{"compound": "beta-Si₃N₄", "space_group": "P6₃/m", "system": "vacancy on the Si sublattice, charge -1, spin 1/2, about C1 symmetry, nucleus: N with 3 Si at 1.74 to 1.75 Å, 2.59 Å from the atom with the most spin", "method": "r²SCAN on HSE06 geometries", "remark": "in a test radical the isotropic part was over 25% off the all-electron value", "a_iso(¹⁴N) [MHz]": 13.4, "nitrogen-14 anisotropic hyperfine parameter (A∥ − a)/2 [MHz]": 5.85}